First-principles data

With HSE06, we obtain for an O vacancy plus N close to the interface between monoclinic-phase HfO2(001) and amorphous SiO2 (d = 2.5 Å from interface 1 into m-HfO2) (remark: one site in one model; a metastable level; this method missed its lab check) a trap level Et(+2/+1) above EV of monoclinic HfO2 of 1.89 eV, a trap level Et(+1/0) above EV of monoclinic HfO2 of 1.88 eV and a trap level Et(0/-1) above EV of monoclinic HfO2 of 1.43 eV.